Computed values

The reaction O-H* + O-Ta(NtBu)(NEt2)2* → (O)2Ta(NtBu)(NEt2)* + HNEt2 (later ligand exchange; following O-H* + Ta(NtBu)(NEt2)3 → O-Ta(NtBu)(NEt2)2* + HNEt2; the grafted Ta is bonded to two O of the surface) on amorphous InGaZnO4 with 6.9 OH per nm² (1.16 nm² cell) was studied in r²SCAN+rVV10 (remark: one patch of a glass that a learned potential made), where its Bader charge of reacting O (TS) equals -1.26 e, its Bader charge of reacting Ga (TS) equals 1.90 e, its Bader charge of reacting H (TS) equals 0.56 e, its Bader charge of reacting Ta (TS) equals 2.60 e and its Bader charge of reacting N (TS) equals -1.21 e.

Within r²SCAN+rVV10, the reaction O-H* + TiCl4 → O-TiCl3* + HCl (first ligand exchange) on hydroxylated cubic bixbyite Y₂O₃(111) with 3.1 bridging OH groups per nm² (A = 1.94 nm² per surface cell) is found to have a Bader charge of reacting O (TS) of -1.10 e, a Bader charge of reacting H (TS) of 0.47 e, a Bader charge of reacting Ti (TS) of 2.14 e and a Bader charge of reacting Cl (TS) of -0.54 e.